Lu-Co-Rh-Ni compound Lu6CoRhNi4 (I4/mmm, tetragonal)
functional: MACE-MPA-0 (machine-learned potential)
incompressibility: 98 GPa

MnSiO3 (R-3, rhombohedral)
functional: OFR2
computed minimum vertical band gap: 2.668 eV